DFT results

## Co$_2$Ge$_3$Rh$_3$ (space group Pbam, no. 55)
r²SCAN results
magnetic moment per atom: 0.00 μB/atom

## AsBaGaGeMnNi$_3$Zn (space group P4/nmm, no. 129)
r²SCAN results
remark: the magnetic order is undecided
magnetic moment per atom: 0.50 μB/atom

## Co2Ni3 (space group I4/mmm)
r²SCAN results
magnetic moment per atom: 1.18 μB/atom

## CaFe$_2$N$_3$Sc (space group P4$_2$/mmc, no. 131)
r²SCAN results
magnetic moment per atom: 0.00 μB/atom